DFT results

beta-Si3N4 in P63/m, Bi on Si's site, in its lowest form at each charge by DD-r2SCAN (remark: not checked against measurements) → relaxation volume for q = +1, E_F at the VBM 13.1 Å3, relaxation volume at charge +1, Fermi level at the bottom of the conduction band 15.4 Å3, ∂E^f/∂ε_biax, (001) plane, tensile ε > 0, q = +1, E_F = VBM -339 meV/%, minimum ∂E_form/∂ε over orientations, uniaxial tension along [100] with lateral relaxation, charge state +1, Fermi level at E_v -115 meV/%, formation energy change per unit tensile strain under [100] uniaxial stress, highest value over orientations, q = +1, E_F at the valence band maximum -85 meV/%
AlN, (Li_Al + C_N) complex, global-minimum configuration found for each charge state by r2SCAN (remark: the pair may not be bound; not checked against measurements) → relaxation volume for q = -3, E_F at the VBM 9.6 Å3, relaxation volume at charge -3, Fermi level at the bottom of the conduction band -10.6 Å3, ∂E^f/∂ε_biax, (001) plane, tensile ε > 0, q = -3, E_F = VBM -606 meV/%, strain derivative of the defect formation energy under uniaxial tension along [100], charge state -3, Fermi level at the VBM -216 meV/%
Si, (V_Si + Al_Si) complex, lowest-energy structure on the migration pathway by r2SCAN (remark: this method missed its lab check) → relaxation volume in charge state 0 -19.9 Å3
hafnon (HfSiO4), Ga_i, lowest-energy structure on the migration pathway by HSE06 (remark: not checked against measurements) → relaxation volume for q = +3, E_F at the VBM 11.4 Å3, relaxation volume at charge +3, Fermi level at the bottom of the conduction band 23.2 Å3
zinc-blende GaAs in F-43m, N on As's site, in its lowest form at each charge by HSE06 → relaxation volume in charge state 0 -30.4 Å3, formation energy sensitivity to equibiaxial tensile strain in the (001) plane for the defect with charge 0, ∂E_form/∂ε 157 meV/%, strain coefficient of the formation energy for uniaxial stress along [110], tension positive, charge state q = 0 77 meV/%
VSi2 in No. 180, Si_i by r2SCAN (remark: another form has nearly the same energy) → relaxation volume in a 243-site supercell 21.2 Å3, shortest defect–Si distance 2.17 Å
body-centered cubic Ta, Li_Ta by r2SCAN (remark: the same calculation in PBEsol missed its lab check) → relaxation volume -3.1 Å3, dE_f/dε for biaxial strain in the (110) plane, tension positive 38 meV/%, formation energy change per unit tensile strain under [100] uniaxial stress 10 meV/%
NiAl in Pm-3m, Ar on Ni's site by r2SCAN → relaxation volume in a 216-site supercell 17.0 Å3, shortest defect–Al distance 2.66 Å, Bader charge of the Ar defect atom -0.43 e
rutile SnO2 in No. 136, (H_i + Ga_Sn) complex, global-minimum configuration found for each charge state by HSE06 (remark: not checked against measurements) → relaxation volume for q = +1, E_F at the VBM -0.8 Å3, relaxation volume at charge +1, Fermi level at the bottom of the conduction band 8.0 Å3
Al, (V_Al + Ru_Al) complex, lowest-energy structure on the migration pathway by RPBE (remark: a rival form or path lies close; the same calculation in PBEsol missed its lab check) → relaxation volume -15.3 Å3
Nb in No. 229, Co_Nb by r2SCAN (remark: it's magnetic in only some functionals) → relaxation volume in a 216-site supercell -7.7 Å3, shortest defect–Nb distance 2.79 Å, Bader charge of the Co defect atom -0.89 e, local magnetic moment of the Co defect atom, positive when parallel to the cell's total moment 1.45 μ_B
anatase TiO2 in No. 141, Cu_Ti, global-minimum configuration found for each charge state by DD-r2SCAN (remark: not checked against measurements) → relaxation volume for q = -1, E_F at the VBM -1.2 Å3, relaxation volume at charge -1, Fermi level at the bottom of the conduction band -1.0 Å3
ZnGaInO4 in No. 10, Cr_Ga, ordered cation arrangement, most stable geometry at each charge q by r2SCAN (remark: not checked against measurements) → relaxation volume in charge state 0 0.9 Å3
B2 RuAl in Pm-3m, Mn on Ru's site by r2SCAN (remark: not checked against measurements) → relaxation volume 1.5 Å3, local magnetic moment on the solute atom 3.4 μ_B, defect-induced magnetic moment change ΔM 1.4 μ_B, dE_f/dε for biaxial strain in the (001) plane, tension positive -22 meV/%, formation energy change per unit tensile strain under [100] uniaxial stress -7 meV/%
HfO2 in No. 29, Sc_Hf, global-minimum configuration found for each charge state by r2SCAN (remark: not checked against measurements) → relaxation volume for q = -1, E_F at the VBM 1.0 Å3, relaxation volume at charge -1, Fermi level at the bottom of the conduction band -0.8 Å3, ∂E^f/∂ε_biax, (001) plane, tensile ε > 0, q = -1, E_F = VBM -5 meV/%, strain derivative of the defect formation energy under uniaxial tension along [100], charge state -1, Fermi level at the VBM 20 meV/%
rhombohedral perovskite AlLaO3, (V_O + V_O) complex, global-minimum configuration found for each charge state by r2SCAN (remark: rough, as the host's stress is far from linear; not checked against measurements) → relaxation volume in charge state 0 -2.1 Å3, formation energy sensitivity to equibiaxial tensile strain in the (001) plane for the defect with charge 0, ∂E_form/∂ε 49 meV/%, minimum ∂E_form/∂ε over orientations, uniaxial tension along [100] with lateral relaxation, charge state 0 -12 meV/%, rate of change of the formation energy with uniaxial-stress tensile strain along [100], q = 0, highest value over orientations 49 meV/%